Calculated properties

crystal, space group, system, functional, result
PbGe3Si8, P3m1, -, GFN1-xTB (tight binding), electronic density of states near the Fermi level (within about 0.4 eV) 0.180 states/eV per atom
Ti6Nb4CoPd, I4/mmm, "(110) biaxial strain, ε = +1.5%", HSE06, electronic density of states near the Fermi level (within about 0.4 eV) 0.987 states/eV per atom; average in-plane stress (σxx + σyy)/2 (tensile > 0) -0.233 GPa